vdW-DF2 predicts that an antimony atom occupying a selenium lattice site (next to 4 Zn) in ordered Cd0.25Zn0.75Se (P-4m2) (1 in 16) (remark: doubtful: the k-mesh, or the interpolation on it, may be too coarse) has a total spin magnetic moment of the cell of 0.339 μB and a largest single-site spin moment (m_max) of 0.069 μB.